Ba2BiNbO6 (C2/m), (010) surface, 6.0 Å film / DFT-HSE06 / EA 1.97 eV
trigonal CsTlTe (P3m1, No. 156), (11-20) face, 12.4 Å thick / TASK / EA 1.24 eV